Simulation summary

| Compound | Case | Theory | Remark | Result |
|---|---|---|---|---|
| a-InGaZnO (In:Ga:Zn = 4:2:3) | O atom (neighbours Ga at 1.81 Å (which has 4 O), Ga at 1.85 Å (4 O), Zn at 2.13 Å (4 O), In at 2.35 Å (6 O); 3.1 Å from the defect) at an O vacancy (charge +2; the missing O was bonded to 1 In, 1 Ga and 2 Zn; nearest metals Zn at 2.3 Å, Zn at 2.3 Å, Ga at 2.9 Å, Ga at 3.2 Å and In at 3.7 Å), 1 eV line broadening, absolute energy scale set by the measured peak of ZnO | r2SCAN with half a core hole | not checked against measurements; a learned potential made the glass; includes a lasting rearrangement of the glass | O K-edge absorption cross section at the 1st of 3 peaks 1.20 Mb; O K-edge XAS peak cross-section (peak 2 of 3) 1.25 Mb; oxygen K-edge X-ray absorption cross section at peak 3 of 3 0.68 Mb |
| a-InGaZnO (In:Ga:Zn = 3:1:2) | O atom (neighbours Zn at 1.91 Å (which has 4 O), In at 2.03 Å (4 O), In at 2.12 Å (5 O)), defect-free, melt-quenched sample 3, broadened by 1 eV, energy scale aligned to the experimental peak of ZnO | r2SCAN with half a core hole | not checked against measurements; a learned potential made the glass | O K-edge absorption cross section at the 1st of 3 peaks 0.95 Mb; O K-edge XAS peak cross-section (peak 2 of 3) 0.96 Mb; oxygen K-edge X-ray absorption cross section at peak 3 of 3 0.53 Mb |
| InGaZnO4 with an amorphous structure | O atom (neighbours Ga at 1.82 Å (which has 4 O), In at 2.10 Å (4 O), In at 2.11 Å (6 O)), defect-free, melt-quenched sample 7, broadened by 1 eV, energy scale aligned to the experimental peak of ZnO | LAK with a full core hole on r2SCAN geometries | not checked against measurements; a learned potential made the glass | O K-edge absorption cross section at the 1st of 3 peaks 0.90 Mb; O K-edge XAS peak cross-section (peak 2 of 3) 0.96 Mb; oxygen K-edge X-ray absorption cross section at peak 3 of 3 0.32 Mb |
| Ga2O3 with an amorphous structure | O atom (neighbours Ga at 1.85 Å (which has 4 O), Ga at 1.86 Å (4 O), Ga at 1.88 Å (4 O)), defect-free, melt-quenched sample 2, broadened by 1 eV, energy scale aligned to the experimental peak of ZnO | r2SCAN with half a core hole | not checked against measurements; a learned potential made the glass | O K-edge absorption cross section at the 1st of 3 peaks 1.19 Mb; O K-edge XAS peak cross-section (peak 2 of 3) 0.91 Mb; oxygen K-edge X-ray absorption cross section at peak 3 of 3 1.02 Mb |
| amorphous In-Ga oxide (In:Ga = 3:1) | O atom (neighbours Ga at 1.91 Å (which has 4 O), In at 2.18 Å (5 O), In at 2.29 Å (6 O), In at 2.36 Å (6 O); 3.76 Å from the defect) at an O vacancy (charge +2; the missing O was bonded to 2 In and 2 Ga; nearest metals In at 2.2 Å, Ga at 2.4 Å, In at 2.5 Å, Ga at 2.6 Å and Ga at 3.4 Å), 1 eV broadening, energy scale calibrated to ZnO's measured peak | r2SCAN with a full core hole | not checked against measurements; a learned potential made the glass; includes a lasting rearrangement of the glass | O K-edge absorption cross section at the 1st of 3 peaks 1.38 Mb; O K-edge XAS peak cross-section (peak 2 of 3) 0.77 Mb; oxygen K-edge X-ray absorption cross section at peak 3 of 3 0.49 Mb |
| amorphous In-Ga-Zn oxide (In:Ga:Zn = 2:2:1) | O atom (neighbours Zn at 1.95 Å (which has 4 O), In at 2.11 Å (5 O), In at 2.16 Å (6 O), In at 2.24 Å (6 O)), defect-free, quenched sample 3, 1 eV broadening, energy scale calibrated to ZnO's measured peak | r2SCAN with a full core hole | not checked against measurements; a learned potential made the glass | O K-edge absorption cross section at the 1st of 5 peaks 1.04 Mb; O K-edge XAS peak cross-section (peak 2 of 5) 0.85 Mb; oxygen K-edge X-ray absorption cross section at peak 3 of 5 0.77 Mb; cross section at the 4th of 5 maxima in the O K-edge XANES 0.43 Mb; cross section at the 5th of 5 maxima in the O K-edge XANES 0.39 Mb |
| amorphous In-Ga-Zn oxide (In:Ga:Zn = 2:1:1) | O atom (neighbours Ga at 1.94 Å (which has 4 O), Zn at 2.06 Å (5 O), In at 2.07 Å (6 O), In at 2.23 Å (5 O)), defect-free, quenched sample 4, 1 eV broadening, energy scale calibrated to ZnO's measured peak | r2SCAN with a full core hole | not checked against measurements; a learned potential made the glass | O K-edge absorption cross section at the 1st of 4 peaks 0.78 Mb; O K-edge XAS peak cross-section (peak 2 of 4) 0.82 Mb; oxygen K-edge X-ray absorption cross section at peak 3 of 4 0.89 Mb; cross section at the 4th of 4 maxima in the O K-edge XANES 0.36 Mb |
| amorphous indium-gallium oxide (1:1 In:Ga) | O atom (neighbours Ga at 1.80 Å (which has 4 O), Ga at 1.96 Å (5 O), In at 2.05 Å (7 O)), defect-free, melt-quenched sample 1, broadened by 1 eV, energy scale aligned to the experimental peak of ZnO | r2SCAN with a full core hole | not checked against measurements; a learned potential made the glass | O K-edge absorption cross section at the 1st of 3 peaks 1.10 Mb; O K-edge XAS peak cross-section (peak 2 of 3) 0.67 Mb; oxygen K-edge X-ray absorption cross section at peak 3 of 3 0.80 Mb |
| amorphous In-Ga-Zn oxide (In:Ga:Zn = 4:1:1) | O atom (neighbours In at 2.03 Å (which has 4 O), In at 2.14 Å (4 O), In at 2.17 Å (6 O); 2.0 Å from the defect) at an O vacancy (charge +2; the missing O was bonded to 4 In; nearest metals In at 2.2 Å, In at 2.2 Å, In at 2.7 Å, In at 3.4 Å and In at 3.7 Å), 1 eV broadening, energy scale calibrated to ZnO's measured peak | r2SCAN with half a core hole | not checked against measurements; a learned potential made the glass; includes a lasting rearrangement of the glass | O K-edge absorption cross section at the 1st of 2 peaks 1.28 Mb; O K-edge XAS peak cross-section (peak 2 of 2) 0.74 Mb |
| amorphous indium-zinc oxide (1:3 In:Zn) | O atom (neighbours Zn at 1.94 Å (which has 4 O), Zn at 1.99 Å (4 O), Zn at 2.00 Å (4 O), Zn at 2.22 Å (5 O)), defect-free, melt-quenched sample 2, broadened by 1 eV, energy scale aligned to the experimental peak of ZnO | r2SCAN with a full core hole | not checked against measurements; a learned potential made the glass | O K-edge absorption cross section at the 1st of 3 peaks 1.07 Mb; O K-edge XAS peak cross-section (peak 2 of 3) 0.41 Mb; oxygen K-edge X-ray absorption cross section at peak 3 of 3 0.46 Mb |
| a-InGaZnO (In:Ga:Zn = 1:2:1) | O atom (neighbours Ga at 1.89 Å (which has 4 O), Ga at 1.89 Å (4 O), Ga at 1.98 Å (5 O)), defect-free, melt-quenched sample 3, broadened by 1 eV, energy scale aligned to the experimental peak of ZnO | r2SCAN with half a core hole | not checked against measurements; a learned potential made the glass | O K-edge absorption cross section at the 1st of 3 peaks 1.23 Mb; O K-edge XAS peak cross-section (peak 2 of 3) 1.27 Mb; oxygen K-edge X-ray absorption cross section at peak 3 of 3 0.61 Mb |
| In2O3 with an amorphous structure | O atom (neighbours In at 2.06 Å (which has 5 O), In at 2.07 Å (6 O), In at 2.12 Å (6 O)), defect-free, melt-quenched sample 4, broadened by 1 eV, energy scale aligned to the experimental peak of ZnO | r2SCAN with half a core hole | not checked against measurements; a learned potential made the glass | O K-edge absorption cross section at the 1st of 2 peaks 1.01 Mb; O K-edge XAS peak cross-section (peak 2 of 2) 1.05 Mb |
| a-InGaZnO (In:Ga:Zn = 1:1:4) | O atom (neighbours Ga at 1.90 Å (which has 4 O), Zn at 1.94 Å (4 O), Zn at 1.98 Å (3 O), Zn at 2.06 Å (4 O); 3.45 Å from the defect) at an O vacancy (charge 0; the missing O was bonded to 4 Zn; nearest metals Zn at 1.5 Å, Zn at 1.8 Å, Zn at 1.9 Å, Zn at 2.8 Å and Zn at 3.3 Å), 1 eV line broadening, absolute energy scale set by the measured peak of ZnO | r2SCAN with a full core hole | not checked against measurements; a learned potential made the glass | O K-edge absorption cross section at the 1st of 2 peaks 1.38 Mb; O K-edge XAS peak cross-section (peak 2 of 2) 0.47 Mb |
| a-InGaZnO (In:Ga:Zn = 5:1:6) | O atom (neighbours Ga at 1.88 Å (which has 4 O), Zn at 2.02 Å (4 O), In at 2.15 Å (6 O), Zn at 2.19 Å (5 O)), defect-free, melt-quenched sample 2, broadened by 1 eV, energy scale aligned to the experimental peak of ZnO | r2SCAN with a full core hole | not checked against measurements; a learned potential made the glass | O K-edge absorption cross section at the 1st of 2 peaks 1.13 Mb; O K-edge XAS peak cross-section (peak 2 of 2) 0.90 Mb |
| a-InGaZnO (In:Ga:Zn = 1:3:2) | O atom (of a hydroxyl; neighbours Zn at 2.04 Å (which has 4 O), In at 2.13 Å (5 O), Zn at 2.36 Å (5 O); H at 0.971 Å; 0.97 Å from the defect) at interstitial H (charge +1; as a hydroxyl; nearest metals Zn at 2.4 Å, Zn at 2.5 Å, In at 2.6 Å, Zn at 2.7 Å and Zn at 3.0 Å), 1 eV line broadening, absolute energy scale set by the measured peak of ZnO | r2SCAN with a full core hole | not checked against measurements; a learned potential made the glass | absorption cross-section at the only O K-edge peak 1.45 Mb |
| a-InGaZnO (In:Ga:Zn = 1:3:6) | O atom (neighbours Zn at 1.91 Å (which has 4 O), Zn at 1.98 Å (4 O), Zn at 1.99 Å (4 O), Zn at 2.08 Å (5 O)), defect-free, melt-quenched sample 1, broadened by 1 eV, energy scale aligned to the experimental peak of ZnO | r2SCAN with half a core hole | not checked against measurements; a learned potential made the glass | O K-edge absorption cross section at the 1st of 2 peaks 1.13 Mb; O K-edge XAS peak cross-section (peak 2 of 2) 1.12 Mb |
| a-InGaZnO (In:Ga:Zn = 5:1:3) | mean spectrum of 8 random O atoms, defect-free, melt-quenched sample 3, broadened by 1 eV, energy scale aligned to the experimental peak of ZnO | LAK with a full core hole on r2SCAN geometries | not checked against measurements; a learned potential made the glass | absorption cross-section at the only O K-edge peak 0.91 Mb |
| amorphous In-Ga-Zn oxide (In:Ga:Zn = 1:1:2) | O atom (neighbours Zn at 1.94 Å (which has 4 O), Zn at 1.97 Å (4 O), Zn at 1.99 Å (4 O), In at 2.25 Å (6 O)), defect-free, quenched sample 3, 1 eV broadening, energy scale calibrated to ZnO's measured peak | LAK with a full core hole on r2SCAN geometries | not checked against measurements; a learned potential made the glass | O K-edge absorption cross section at the 1st of 3 peaks 0.92 Mb; O K-edge XAS peak cross-section (peak 2 of 3) 1.05 Mb; oxygen K-edge X-ray absorption cross section at peak 3 of 3 0.46 Mb |
| amorphous indium-zinc oxide (1:1 In:Zn) | O atom (neighbours Zn at 1.91 Å (which has 4 O), Zn at 2.02 Å (5 O), Zn at 2.06 Å (4 O), In at 2.23 Å (6 O)), defect-free, melt-quenched sample 4, broadened by 1 eV, energy scale aligned to the experimental peak of ZnO | r2SCAN with a full core hole | not checked against measurements; a learned potential made the glass | O K-edge absorption cross section at the 1st of 2 peaks 1.09 Mb; O K-edge XAS peak cross-section (peak 2 of 2) 0.50 Mb |
| a-InGaZnO (In:Ga:Zn = 10:1:1) | O atom (neighbours In at 2.12 Å (which has 6 O), In at 2.19 Å (6 O), In at 2.20 Å (6 O)), defect-free, melt-quenched sample 1, broadened by 1 eV, energy scale aligned to the experimental peak of ZnO | r2SCAN with a full core hole | not checked against measurements; a learned potential made the glass | O K-edge absorption cross section at the 1st of 3 peaks 0.98 Mb; O K-edge XAS peak cross-section (peak 2 of 3) 0.69 Mb; oxygen K-edge X-ray absorption cross section at peak 3 of 3 0.52 Mb |
| a-InGaZnO (In:Ga:Zn = 3:1:1) | O atom (neighbours Ga at 1.85 Å (which has 4 O), In at 2.09 Å (6 O), In at 2.10 Å (6 O)), defect-free, melt-quenched sample 1, broadened by 1 eV, energy scale aligned to the experimental peak of ZnO | LAK with a full core hole on r2SCAN geometries | not checked against measurements; a learned potential made the glass | O K-edge absorption cross section at the 1st of 2 peaks 0.85 Mb; O K-edge XAS peak cross-section (peak 2 of 2) 0.98 Mb |